Relaxed structures from a DFT study of (CH3)3CNH2 adsorbed on Mo(110) precovered with 10.7 F per nm²

They can include metastable forms and reference structures, such as a clean host or a free molecule. Learned potentials proposed many of the starting structures, and made any amorphous part.

A slab (C4F12H11Mo64N), relaxed in rev-vdW-DF2 with the first 32 atoms held:
92
Lattice="10.9074 0 0 -3.6358 10.2836 0 0 0 25" pbc="T T F"
Mo 0 0 6
Mo 2.727 0 6
Mo 5.454 0 6
Mo 8.181 0 6
Mo -0.909 2.571 6
Mo 1.818 2.571 6
Mo 4.545 2.571 6
Mo 7.272 2.571 6
Mo -1.818 5.142 6
Mo 0.909 5.142 6
Mo 3.636 5.142 6
Mo 6.363 5.142 6
Mo -2.727 7.713 6
Mo 0 7.713 6
Mo 2.727 7.713 6
Mo 5.454 7.713 6
Mo 0.909 1.285 8.226
Mo 3.636 1.285 8.226
Mo 6.363 1.285 8.226
Mo 9.089 1.285 8.226
Mo 0 3.856 8.226
Mo 2.727 3.856 8.226
Mo 5.454 3.856 8.226
Mo 8.181 3.856 8.226
Mo -0.909 6.427 8.226
Mo 1.818 6.427 8.226
Mo 4.545 6.427 8.226
Mo 7.272 6.427 8.226
Mo -1.818 8.998 8.226
Mo 0.909 8.998 8.226
Mo 3.636 8.998 8.226
Mo 6.363 8.998 8.226
Mo 7.257 2.553 10.44
Mo 6.351 5.141 10.417
Mo 0.905 5.152 10.415
Mo 5.456 7.715 10.428
Mo -0.903 10.268 10.422
Mo 4.538 10.274 10.395
Mo 1.819 2.548 10.464
Mo -0.903 2.563 10.495
Mo 4.558 2.568 10.503
Mo -1.804 5.12 10.481
Mo 3.646 5.149 10.527
Mo -2.712 7.703 10.484
Mo 0.03 7.679 10.504
Mo 2.747 7.71 10.531
Mo -3.629 10.274 10.482
Mo 1.813 10.28 10.497
Mo 2.64 3.876 12.493
Mo 6.547 1.249 12.61
Mo 9.029 1.279 12.622
Mo 8.109 3.962 12.588
Mo 7.286 6.462 12.583
Mo -1.749 8.962 12.626
Mo 0.915 9.137 12.635
Mo 6.317 9.067 12.566
Mo 1.103 1.145 12.683
Mo 3.569 1.229 12.701
Mo 0.085 3.802 12.674
Mo -0.671 6.242 12.703
Mo 4.735 6.381 12.681
Mo 3.704 8.982 12.669
Mo 5.601 3.857 12.765
Mo 1.74 6.308 12.89
F 9.289 2.957 14.028
F 7.537 8.126 14.019
F 2.124 8.155 14.043
F 10.256 0.377 14.085
F 3.648 2.903 14.071
F 8.482 5.586 14.101
F -0.761 7.894 14.166
F 4.271 0.143 14.334
F 6.146 2.408 14.292
F 0.908 2.588 14.252
F 4.553 7.82 14.281
F 5.083 5.124 14.374
H 2.69 4.742 15.076
N 2.333 5.707 15.078
H 3.185 6.275 15.206
H -0.418 5.543 15.519
H 0.383 4.028 16.031
H 0.655 7.792 15.996
C 0.233 5.089 16.279
C 1.557 5.836 16.389
C 1.33 7.311 16.713
H 2.278 7.869 16.733
H 2.624 4.127 17.243
H -0.3 5.143 17.239
C 2.439 5.189 17.467
H 3.41 5.703 17.544
H 0.873 7.387 17.711
H 1.943 5.249 18.446

A slab (C4F12H11Mo64N), relaxed in rev-vdW-DF2 with the first 32 atoms held:
92
Lattice="10.9074 0 0 -3.6358 10.2836 0 0 0 25" pbc="T T F"
Mo 0 0 6
Mo 2.727 0 6
Mo 5.454 0 6
Mo 8.181 0 6
Mo -0.909 2.571 6
Mo 1.818 2.571 6
Mo 4.545 2.571 6
Mo 7.272 2.571 6
Mo -1.818 5.142 6
Mo 0.909 5.142 6
Mo 3.636 5.142 6
Mo 6.363 5.142 6
Mo -2.727 7.713 6
Mo 0 7.713 6
Mo 2.727 7.713 6
Mo 5.454 7.713 6
Mo 0.909 1.285 8.226
Mo 3.636 1.285 8.226
Mo 6.363 1.285 8.226
Mo 9.089 1.285 8.226
Mo 0 3.856 8.226
Mo 2.727 3.856 8.226
Mo 5.454 3.856 8.226
Mo 8.181 3.856 8.226
Mo -0.909 6.427 8.226
Mo 1.818 6.427 8.226
Mo 4.545 6.427 8.226
Mo 7.272 6.427 8.226
Mo -1.818 8.998 8.226
Mo 0.909 8.998 8.226
Mo 3.636 8.998 8.226
Mo 6.363 8.998 8.226
Mo 5.449 0.001 10.408
Mo 10.884 0.028 10.45
Mo 3.649 5.144 10.422
Mo 6.398 5.15 10.411
Mo 9.077 5.16 10.432
Mo -2.708 7.712 10.441
Mo -0.92 10.276 10.425
Mo 8.194 0.029 10.451
Mo 1.849 2.545 10.53
Mo -0.887 2.571 10.487
Mo 4.561 2.55 10.547
Mo 7.269 2.567 10.504
Mo 0.905 5.136 10.451
Mo 0.031 7.676 10.504
Mo 2.734 7.71 10.506
Mo 5.471 7.723 10.46
Mo 4.629 6.29 12.534
Mo -1.935 9.029 12.527
Mo -0.098 3.921 12.557
Mo 2.693 3.923 12.646
Mo 8.209 3.881 12.597
Mo 6.364 8.903 12.57
Mo 0.86 9.028 12.589
Mo 3.568 9.082 12.634
Mo 6.454 1.129 12.74
Mo 9.133 1.342 12.727
Mo 5.426 3.97 12.68
Mo -0.874 6.374 12.679
Mo 7.322 6.444 12.713
Mo 0.94 1.121 12.778
Mo 3.705 1.075 12.76
Mo 1.978 6.257 12.793
F -0.644 8.285 14.03
F 1.209 3.267 14.058
F 2.118 8.356 14.107
F 4.019 3.517 14.207
F 6.83 3.676 14.239
F 4.997 8.811 14.202
F 10.463 1.136 14.34
F 5.122 1.194 14.322
F 7.817 1.27 14.34
F 0.519 6.013 14.293
F 3.565 6.312 14.325
F 2.376 0.981 14.351
N 6.752 6.451 14.963
H 5.834 6.918 15.009
H 6.55 5.447 15.089
H -2.618 8.708 15.331
H -1.416 6.444 15.501
H 6.717 8.932 16.142
H 8.657 5.05 16.243
C 7.484 6.888 16.224
C 7.679 8.4 16.192
C -2.1 6.14 16.303
H -2.703 8.728 17.101
H -1.6 6.362 17.257
H 5.602 6.997 17.334
H 6.418 5.411 17.434
C 6.582 6.499 17.404
H 7.05 6.799 18.352

A slab (C4F12H11Mo64N), relaxed in rev-vdW-DF2 with the first 32 atoms held:
92
Lattice="10.9074 0 0 -3.6358 10.2836 0 0 0 25" pbc="T T F"
Mo 0 0 6
Mo 2.727 0 6
Mo 5.454 0 6
Mo 8.181 0 6
Mo -0.909 2.571 6
Mo 1.818 2.571 6
Mo 4.545 2.571 6
Mo 7.272 2.571 6
Mo -1.818 5.142 6
Mo 0.909 5.142 6
Mo 3.636 5.142 6
Mo 6.363 5.142 6
Mo -2.727 7.713 6
Mo 0 7.713 6
Mo 2.727 7.713 6
Mo 5.454 7.713 6
Mo 0.909 1.285 8.226
Mo 3.636 1.285 8.226
Mo 6.363 1.285 8.226
Mo 9.089 1.285 8.226
Mo 0 3.856 8.226
Mo 2.727 3.856 8.226
Mo 5.454 3.856 8.226
Mo 8.181 3.856 8.226
Mo -0.909 6.427 8.226
Mo 1.818 6.427 8.226
Mo 4.545 6.427 8.226
Mo 7.272 6.427 8.226
Mo -1.818 8.998 8.226
Mo 0.909 8.998 8.226
Mo 3.636 8.998 8.226
Mo 6.363 8.998 8.226
Mo 5.44 0.011 10.41
Mo -1.795 5.127 10.428
Mo 3.653 5.124 10.41
Mo 2.723 7.707 10.438
Mo -3.624 10.274 10.414
Mo -0.893 2.555 10.488
Mo 1.824 2.566 10.5
Mo 4.546 2.567 10.486
Mo 7.27 2.568 10.489
Mo 0.91 5.131 10.474
Mo 6.372 5.135 10.471
Mo -2.707 7.694 10.477
Mo 0.003 7.721 10.498
Mo 5.473 7.702 10.479
Mo -0.907 10.28 10.517
Mo 4.555 10.273 10.469
Mo 3.569 9.088 12.537
Mo 9.273 1.103 12.647
Mo 8.201 3.85 12.607
Mo 2.019 6.364 12.588
Mo 4.552 6.438 12.584
Mo 6.414 8.952 12.622
Mo -1.823 9.072 12.629
Mo 3.878 1.131 12.727
Mo 0.837 1.209 12.702
Mo 6.339 1.299 12.666
Mo 5.404 3.839 12.682
Mo 0.073 3.933 12.701
Mo 2.737 3.946 12.678
Mo 7.491 6.29 12.671
Mo -0.951 6.368 12.701
Mo 0.987 8.946 12.709
F 5.858 5.645 14.049
F 4.769 8.131 14.004
F 7.678 0.519 14.129
F 1.313 2.884 14.108
F 9.405 2.889 14.064
F 6.765 3.03 14.086
F -0.692 8.034 14.078
F 7.359 7.845 14.169
F 4.006 3.888 14.345
F -0.242 5.278 14.329
F 1.749 7.575 14.252
F -2.364 10.27 14.368
N 3.563 1.286 15.035
H 2.652 0.809 15.091
H 3.362 2.288 15.137
H 1.915 9.672 15.416
H 6.251 1.726 15.849
H 0.347 9.042 16.006
C 1.159 9.754 16.21
C 4.287 0.899 16.317
H 5.115 2.91 16.546
C 5.443 1.86 16.576
H 1.642 9.455 17.152
H 2.402 0.33 17.271
C 3.249 1.012 17.445
H 2.86 2.039 17.522
H 5.859 1.661 17.574
H 3.706 0.748 18.409

A slab (C4F12H11Mo64N), relaxed in rev-vdW-DF2 with the first 32 atoms held:
92
Lattice="10.9074 0 0 -3.6358 10.2836 0 0 0 25" pbc="T T F"
Mo 0 0 6
Mo 2.727 0 6
Mo 5.454 0 6
Mo 8.181 0 6
Mo -0.909 2.571 6
Mo 1.818 2.571 6
Mo 4.545 2.571 6
Mo 7.272 2.571 6
Mo -1.818 5.142 6
Mo 0.909 5.142 6
Mo 3.636 5.142 6
Mo 6.363 5.142 6
Mo -2.727 7.713 6
Mo 0 7.713 6
Mo 2.727 7.713 6
Mo 5.454 7.713 6
Mo 0.909 1.285 8.226
Mo 3.636 1.285 8.226
Mo 6.363 1.285 8.226
Mo 9.089 1.285 8.226
Mo 0 3.856 8.226
Mo 2.727 3.856 8.226
Mo 5.454 3.856 8.226
Mo 8.181 3.856 8.226
Mo -0.909 6.427 8.226
Mo 1.818 6.427 8.226
Mo 4.545 6.427 8.226
Mo 7.272 6.427 8.226
Mo -1.818 8.998 8.226
Mo 0.909 8.998 8.226
Mo 3.636 8.998 8.226
Mo 6.363 8.998 8.226
Mo 2.715 0.007 10.417
Mo 6.373 5.111 10.43
Mo -0.005 7.712 10.424
Mo 5.45 7.704 10.445
Mo 4.538 10.282 10.415
Mo -0.895 2.54 10.451
Mo 7.301 2.537 10.474
Mo 1.808 2.59 10.472
Mo 4.542 2.559 10.48
Mo -1.81 5.136 10.508
Mo 0.891 5.121 10.462
Mo 3.63 5.149 10.463
Mo -2.686 7.688 10.515
Mo 2.731 7.714 10.488
Mo -3.622 10.271 10.498
Mo 1.828 10.282 10.493
Mo 6.286 8.997 12.483
Mo 0.999 1.274 12.634
Mo 3.648 1.339 12.598
Mo 8.293 3.7 12.639
Mo 5.364 3.904 12.641
Mo 2.79 3.97 12.627
Mo 1.774 6.483 12.606
Mo 0.829 9.086 12.583
Mo 6.625 1.168 12.67
Mo -0.076 3.807 12.713
Mo 4.749 6.338 12.664
Mo 7.167 6.361 12.657
Mo 3.733 8.934 12.68
Mo 9.102 1.243 12.798
Mo -0.729 6.452 12.753
Mo -1.651 9.028 12.758
F 4.961 0.475 14.046
F 3.898 2.905 14.111
F 6.593 2.985 14.079
F 8.105 5.26 14.139
F 7.254 8.029 14.08
F 1.997 8.162 14.061
F 0.912 2.735 14.243
F 2.476 5.337 14.214
F 1.426 0.029 14.325
F -0.259 5.111 14.324
F 4.434 7.62 14.281
F -1.119 7.706 14.351
N 9.694 0.935 15.011
H -0.352 1.494 15.107
H 6.394 10.246 15.06
H 6.921 0.908 15.49
H 8.154 3.13 15.708
H 4.068 9.671 16.015
C 7.582 0.458 16.243
C 8.926 1.174 16.303
C 8.77 2.68 16.495
H 9.749 3.185 16.502
H 7.074 0.541 17.215
H 6.288 9.782 17.296
C 9.785 0.583 17.43
H -0.13 1.059 17.462
H 8.278 2.88 17.458
H 9.297 0.745 18.402

A slab (C4F12H11Mo64N), relaxed in rev-vdW-DF2 with the first 32 atoms held:
92
Lattice="10.9074 0 0 -3.6358 10.2836 0 0 0 25" pbc="T T F"
Mo 0 0 6
Mo 2.727 0 6
Mo 5.454 0 6
Mo 8.181 0 6
Mo -0.909 2.571 6
Mo 1.818 2.571 6
Mo 4.545 2.571 6
Mo 7.272 2.571 6
Mo -1.818 5.142 6
Mo 0.909 5.142 6
Mo 3.636 5.142 6
Mo 6.363 5.142 6
Mo -2.727 7.713 6
Mo 0 7.713 6
Mo 2.727 7.713 6
Mo 5.454 7.713 6
Mo 0.909 1.285 8.226
Mo 3.636 1.285 8.226
Mo 6.363 1.285 8.226
Mo 9.089 1.285 8.226
Mo 0 3.856 8.226
Mo 2.727 3.856 8.226
Mo 5.454 3.856 8.226
Mo 8.181 3.856 8.226
Mo -0.909 6.427 8.226
Mo 1.818 6.427 8.226
Mo 4.545 6.427 8.226
Mo 7.272 6.427 8.226
Mo -1.818 8.998 8.226
Mo 0.909 8.998 8.226
Mo 3.636 8.998 8.226
Mo 6.363 8.998 8.226
Mo -1.794 5.13 10.42
Mo 6.385 5.142 10.447
Mo 3.626 5.154 10.428
Mo -3.609 10.272 10.419
Mo 1.838 10.282 10.402
Mo 1.815 2.574 10.482
Mo 4.553 2.57 10.488
Mo 7.269 2.567 10.494
Mo 9.991 2.571 10.469
Mo 0.914 5.13 10.477
Mo -2.73 7.724 10.467
Mo 0.017 7.706 10.494
Mo 2.724 7.705 10.533
Mo 5.454 7.707 10.491
Mo -0.885 10.273 10.478
Mo 4.564 10.279 10.461
Mo 3.807 1.106 12.604
Mo 9.238 1.113 12.619
Mo 0.881 1.32 12.616
Mo 5.358 3.837 12.585
Mo 7.428 6.264 12.621
Mo 4.651 6.383 12.631
Mo -0.959 6.466 12.602
Mo 3.565 8.994 12.601
Mo 6.418 1.238 12.659
Mo -0.063 3.753 12.672
Mo 2.75 3.922 12.688
Mo 8.212 3.918 12.678
Mo -1.852 8.916 12.693
Mo 0.963 9.078 12.707
Mo 6.411 9.065 12.687
Mo 2.055 6.215 12.841
F 6.711 3.079 14.021
F 2.218 0.511 14.067
F 1.324 2.963 14.088
F 0.249 5.582 14.068
F -0.448 8.166 14.111
F 4.911 8.264 14.065
F 7.868 0.878 14.22
F 6.066 6.048 14.244
F 9.444 3.522 14.299
F 4.03 3.552 14.305
F 7.663 8.711 14.308
F 2.261 8.869 14.328
H 3.649 5.583 15.11
N 2.863 6.249 15.117
H 3.295 7.182 15.15
H 0.857 4.448 16.015
H 0.289 6.921 16.03
H 2.506 3.901 16.425
C 2.24 6.067 16.505
H 1.493 8.116 16.578
C 1.723 4.639 16.657
C 1.127 7.088 16.716
H 4.202 5.601 17.36
H 3.783 7.337 17.401
C 3.378 6.318 17.506
H 1.412 4.482 17.7
H 0.75 6.996 17.745
H 3.008 6.204 18.535

A slab (F12Mo64), relaxed in rev-vdW-DF2 with the first 32 atoms held:
76
Lattice="10.9074 0 0 -3.6358 10.2836 0 0 0 25" pbc="T T F"
Mo 0 0 6
Mo 2.727 0 6
Mo 5.454 0 6
Mo 8.181 0 6
Mo -0.909 2.571 6
Mo 1.818 2.571 6
Mo 4.545 2.571 6
Mo 7.272 2.571 6
Mo -1.818 5.142 6
Mo 0.909 5.142 6
Mo 3.636 5.142 6
Mo 6.363 5.142 6
Mo -2.727 7.713 6
Mo 0 7.713 6
Mo 2.727 7.713 6
Mo 5.454 7.713 6
Mo 0.909 1.285 8.226
Mo 3.636 1.285 8.226
Mo 6.363 1.285 8.226
Mo 9.089 1.285 8.226
Mo 0 3.856 8.226
Mo 2.727 3.856 8.226
Mo 5.454 3.856 8.226
Mo 8.181 3.856 8.226
Mo -0.909 6.427 8.226
Mo 1.818 6.427 8.226
Mo 4.545 6.427 8.226
Mo 7.272 6.427 8.226
Mo -1.818 8.998 8.226
Mo 0.909 8.998 8.226
Mo 3.636 8.998 8.226
Mo 6.363 8.998 8.226
Mo 5.442 0.005 10.403
Mo -1.805 5.14 10.405
Mo 3.654 5.152 10.438
Mo 6.387 5.157 10.409
Mo -2.712 7.709 10.44
Mo -0.923 10.272 10.428
Mo 8.193 0.032 10.453
Mo 10.881 0.021 10.459
Mo 1.852 2.545 10.527
Mo -0.88 2.566 10.486
Mo 7.269 2.572 10.504
Mo 0.912 5.132 10.452
Mo 0.025 7.675 10.504
Mo 2.734 7.703 10.523
Mo 5.446 7.734 10.461
Mo 4.566 2.551 10.551
Mo 7.316 6.429 12.519
Mo -1.961 9.011 12.546
Mo -0.094 3.921 12.557
Mo 2.708 3.911 12.637
Mo 8.237 3.88 12.605
Mo 4.666 6.312 12.649
Mo 6.362 8.874 12.608
Mo 0.845 9.028 12.593
Mo 3.542 9.095 12.631
Mo 6.446 1.136 12.74
Mo 9.128 1.341 12.716
Mo 5.436 4.035 12.711
Mo -0.868 6.375 12.684
Mo 0.929 1.127 12.771
Mo 3.697 1.07 12.756
Mo 1.963 6.246 12.784
F 1.211 3.233 14.04
F -0.668 8.248 14.026
F 2.105 8.363 14.101
F 4.022 3.454 14.181
F 6.87 3.739 14.212
F 4.945 8.806 14.173
F 2.369 0.955 14.337
F 10.448 1.115 14.323
F 5.118 1.159 14.315
F 7.806 1.302 14.325
F 0.495 5.984 14.28
F 3.475 6.27 14.33
